DFT results

Crystal, System, Functional, Remark, Ir-C distance in the transition state (breaking bond) [Å], Net Bader charge on the adsorbate in the transition state [e], Zero-point correction to the forward barrier [eV]
Ir(cyclo[CCHCHCHCH])(cod)* dissociation on Ir(111) (yielding Ir(cod)* + cyclo[CCHCHCHCH]*), "cod: 1,5-cyclooctadiene", rev-vdW-DF2, the saddle has no imaginary mode on a rigid slab, 2.81, 0.07, -0.06